Task: estimate the ωB97M(2)//PBE0-D3(BJ) result for the gas-phase reaction Zr(nBu)Cl3 → ZrCl3 + nBu (remark: not checked against measurements).
Answer: DH_298 (bond dissociation enthalpy) 284.1 kJ/mol

Q: What does r2SCAN-D4//PBE0-D3(BJ) give for the gas-phase reaction SiMe4 → SiMe3 + Me?
A: The DH_298 (bond dissociation enthalpy) is 356.8 kJ/mol.

Q: What does ωB97M(2)//PBE0-D3(BJ) give for the gas-phase reaction BCl2(acac) → BCl(acac) + Cl (acac: acetylacetonato) (remark: not checked against measurements)?
A: The DH_298 (bond dissociation enthalpy) is 330.5 kJ/mol.

Q: What does CCSD(T)//PBE0-D3(BJ) give for the gas-phase reaction SnCpMe3 → SnMe3 + Cp (remark: not checked against measurements)?
A: The DH_298 (bond dissociation enthalpy) is 248.5 kJ/mol.

Q: What does CCSD(T)//PBE0-D3(BJ) give for the gas-phase reaction NbO(OtBu)3 → NbO(OtBu)2 + OtBu (remark: not checked against measurements)?
A: The DH_298 (bond dissociation enthalpy) is 472.2 kJ/mol.

Task: estimate the ωB97M(2)//PBE0-D3(BJ) result for the gas-phase reaction Cu(hfac)(SMe2) → Cu(hfac) + Me2S (hfac: hexafluoroacetylacetonato) (remark: this method missed its lab check).
Answer: DH_298 (bond dissociation enthalpy) 156.5 kJ/mol

Q: What does ωB97M(2)//PBE0-D3(BJ) give for the gas-phase reaction S(OtBu)2 → S(OtBu) + OtBu (remark: not checked against measurements)?
A: The DH_298 (bond dissociation enthalpy) is 275.4 kJ/mol.

Task: estimate the ωB97M-V//PBE0-D3(BJ) result for the gas-phase reaction Cu(hfac)(OH2) → Cu(hfac) + H2O (hfac: hexafluoroacetylacetonato) (remark: this method missed its lab check).
Answer: DH_298 (bond dissociation enthalpy) 80.7 kJ/mol, G(products) − G(reactants) at 298 K and 1 bar 44 kJ/mol, G(products) − G(reactants) at 500 K and 1 bar 18 kJ/mol and G(products) − G(reactants) at 700 K and 1 bar -8 kJ/mol

Q: What does r2SCAN-D4//PBE0-D3(BJ) give for the gas-phase reaction Mg(vinyl)2 → Mg(vinyl) + vinyl (remark: not checked against measurements)?
A: The DH_298 (bond dissociation enthalpy) is 269.3 kJ/mol.

Q: What does ωB97M(2)//PBE0-D3(BJ) give for the gas-phase reaction AlF3(C2H4) → AlF3 + C2H4 (remark: this method missed its lab check)?
A: The DH_298 (bond dissociation enthalpy) is 66.4 kJ/mol.

Task: estimate the ωB97M(2)//PBE0-D3(BJ) result for the gas-phase reaction Mo(CF3)Cl5 → MoCl5 + CF3.
Answer: DH_298 (bond dissociation enthalpy) 50.9 kJ/mol

Task: estimate the PBE0-D3(BJ) result for the gas-phase reaction W(NEt2)5 → W(NEt2)4 + NEt2 (remark: not checked against measurements).
Answer: DH_298 (bond dissociation enthalpy) 155.6 kJ/mol and reaction entropy at 298 K and 1 bar 250 J/(mol K)